Simulation summary

crystal; symmetry; case; theory; remark; result
gas-phase reaction W(C2H4)(CO)5 → W(C2H4)(CO)4 + CO; -; -; a collision-limit estimate on r2SCAN-D4//PBE0-D3(BJ); not checked against measurements; "log10 of an upper bound on the high-pressure rate constant in s⁻¹ at 200 °C -0.3; log10 of an upper bound on the high-pressure rate constant in s⁻¹ at 300 °C 2.9; log10 of an upper bound on the high-pressure rate constant in s⁻¹ at 400 °C 5.2"
glassy InGaZnO4; -; "Ga atom (bonded to 4 O; 3.93 Å from the defect) at an O vacancy holding two H (charge 0; as two H on metals; the missing O was bonded to 1 In, 1 Ga and 1 Zn; nearest metals Ga at 1.9 Å, Zn at 2.3 Å, In at 2.5 Å, Ga at 2.8 Å and Ga at 3.1 Å)"; r2SCAN; "not checked against measurements; a learned potential made the glass; includes a lasting rearrangement of the glass; with the core hole its sign may differ"; "initial-state Ga 1s core-level shift (CLS) from the mean Ga binding energy in the defect-free film -0.09 eV; initial-state Ga 1s core-level shift (CLS) from the same atom's binding energy in the pristine structure 0.02 eV"
a shorted capacitor of tetragonal (P4mm) BaTiO3 (001) between Ir(001) electrodes; -; 17 cation planes thick, ending in BaO, fcc Ir strained to fit the film, abrupt single-domain model, planes counted from the interface that the polarization points away from; r2SCAN+rVV10; not checked against measurements; "mean cation Bader charge q_Bader in cation plane 13 1.57 e; mean cation Bader charge q_Bader in cation plane 14 2.28 e; mean cation Bader charge q_Bader in cation plane 15 1.57 e; mean cation Bader charge q_Bader in cation plane 16 2.26 e; mean cation Bader charge q_Bader in cation plane 17 1.54 e"
germanium-I; -; phosphorus in an interstitial position, minimum-energy geometry along the jump path; PBEsol; "a rival form or path lies close; the same calculation in r2SCAN missed its lab check"; "V_rel (q = +1, E_F = VBM) 24.7 Å³; relaxation volume in charge state +1 with the Fermi level at the conduction band minimum 31.8 Å³"
Cu4KSb2; R-3m; r²SCAN geometry; LAK + Boltzmann transport with a constant relaxation time; "the same calculation in r2SCAN missed its lab check on Hall coefficients for a constant mean free path; the mean Hall coefficient's sign depends on the scattering that is assumed; so anisotropic that a polycrystal's value can lie far from the mean; numerically unsure, as it hardly conducts in one direction"; "ordinary R_H (B ∥ a, B → 0, 295 K) -3.98 ×10⁻¹⁰ m³/C; weak-field ordinary Hall constant at 295 K for a c-axis field (positive if hole-like) 4.62 ×10⁻¹⁰ m³/C; ordinary ⟨R_H⟩ (295 K, B → 0, orientation average) -1.11 ×10⁻¹⁰ m³/C"
W(CH3)4 adsorbed on the Si-terminated (112) surface of tetragonal WSi2; -; -; rev-vdW-DF2; some starts fell apart, so it may be short-lived; "q_ads (Bader) -0.87 e; Δφ on adsorption at 1.24 nm² per adsorbate -0.64 eV; highest harmonic vibrational frequency of the adsorbate 3019 cm-1"
gaseous AlI3 in the saturated vapor over solid Al2I6; -; crystal of discrete molecules packed in P21/c, 2 f.u. in the primitive cell; r2SCAN-D4//rev-vdW-DF2; "the same calculation in rev-vdW-DF2 missed its lab check on differences between like compounds; melting and decomposition are ignored; a very soft mode may overstate the entropy and pressure"; equilibrium mole fraction at the temperature corresponding to a vapor pressure of 1 mmHg 0.0017
gaseous Sb(OH); -; -; ωB97M-V//PBE0-D3(BJ); -; ground-state 2S+1 3